Simulation summary

With r2SCAN+U, we obtain for triclinic FeAsO4 (P-1) an average on-site plus induced spin moment μs per Fe of 5 μ_B.
With r2SCAN+U, we obtain for rhombohedral MnBi2LiO6 (R3) an average on-site plus induced spin moment μs per Mn of 2 μ_B.
With DFT-r2SCAN, we obtain for tetragonal CrV4Ti (P4/mmm) an average on-site plus induced spin moment μs per Cr of 1.36 μ_B.
With r2SCAN+U, we obtain for NaEuCoH6 (F-43m) an average on-site plus induced spin moment μs per Eu of 7 μ_B.
Calculations on orthorhombic CrInK2F6 (Pmmn) with r2SCAN+U yield an average on-site plus induced spin moment μs per Cr of 3 μ_B.
Calculations on monoclinic W2TaAlO8 (P2/c) with DFT-r2SCAN yield an average on-site plus induced spin moment μs per W of 1.38 μ_B.
Calculations on triclinic TiTl2NaI6 (P1) with r2SCAN+U+rVV10 yield an average on-site plus induced spin moment μs per Ti of 1 μ_B.
Calculations on tetragonal Ga2Rh2CoMnTi2 (P-4m2) with DFT-r2SCAN yield an average on-site plus induced spin moment μs per Mn of 3.3 μ_B and an average on-site plus induced spin moment μs per Co of 1.63 μ_B.